- cubic AlP, Ga atom occupying an Al lattice site ($\mathrm{Ga_{Al}}$), defect charge q = 0, n$_{def}$ = 1 × 10^20 cm^-3, T = 300 K, RTA solution: PBEsol (partly with r2SCAN force constants) + T-matrix and Boltzmann transport (remark: the same calculation in r2SCAN missed its lab check) phonon frequency at 50% thermal conductivity accumulation 2.2 THz, phonon mean free path ℓ at which the normalised accumulated κ is 50% 230 nm
- orthorhombic IrSi (space group Pnma), H trapped at a vacancy of Ir: r2SCAN (remark: not checked against measurements) log10 of the vacancy concentration per host atom required to trap 50% of the H at 100 °C -9.1, log10 of the vacancy concentration per host atom required to trap 50% of the H at 400 °C -4.9, log10 of the vacancy concentration per host atom required to trap 50% of the H at 800 °C -3.0
- orthorhombic NaSi$_{6}$ (space group Cmcm), r2SCAN-relaxed structure, a < b < c: PBEsol + Boltzmann transport with a constant relaxation time (remark: the same calculation in r2SCAN missed its lab check on Hall coefficients for a constant mean free path; so anisotropic that a polycrystal's value can lie far from the mean) 295 K ordinary Hall coeff. (low field, B along a, − for electrons, + for holes) -13.7 ×10⁻¹⁰ m³/C, ordinary low-field Hall coefficient R$_{H}$ for B ∥ b at 295 K (negative for electrons) -3.28 ×10⁻¹⁰ m³/C, low-field ordinary Hall coeff. (295 K, B ∥ c, n-type negative) -1.73 ×10⁻¹⁰ m³/C, ordinary Hall effect (OHE) coefficient averaged over orientations at 295 K (weak field, negative for electrons) -6.24 ×10⁻¹⁰ m³/C
- Σ5 (310)[001] symmetric tilt grain boundary in bcc Nb: PBEsol (remark: the same calculation in r2SCAN missed its lab check) interfacial energy of the grain boundary 1.245 J m⁻²